Crystal & Symmetry & System & Method & Remark & Result \\
\hline
polar orthorhombic ZrO2 & - & Ir atom occupying a Zr lattice site (Ir(Zr)) & r2SCAN & the spin is unsure & local magnetic moment on the Ir atom in charge state +3, within its PAW sphere 0.89 μB; local magnetic moment on the Ir atom in charge state +2, within its PAW sphere 1.52 μB; local magnetic moment on the Ir atom in charge state +1, within its PAW sphere 1.15 μB; local magnetic moment on the Ir atom in charge state 0, within its PAW sphere 0.68 μB \\
β-Si3N4 & - & Ir atom occupying a Si lattice site (Ir(Si)) & r2SCAN & the spin is unsure & local magnetic moment on the Ir atom in charge state +2, within its PAW sphere 0.29 μB; local magnetic moment on the Ir atom in charge state 0, within its PAW sphere 0.56 μB; local magnetic moment on the Ir atom in charge state -3, within its PAW sphere 0.49 μB; local magnetic moment on the Ir atom in charge state -4, within its PAW sphere 0.16 μB \\
cubic Y2O3 & Ia-3 & Ir atom occupying an Y lattice site (Ir(Y)), on the 8a site with 6 O neighbours at a mean 2.28 Å & r2SCAN & the spin is unsure & local magnetic moment on the Ir atom in charge state +3, within its PAW sphere 1.64 μB; local magnetic moment on the Ir atom in charge state +2, within its PAW sphere 1.27 μB; local magnetic moment on the Ir atom in charge state +1, within its PAW sphere 0.72 μB; local magnetic moment on the Ir atom in charge state -1, within its PAW sphere 0.80 μB \\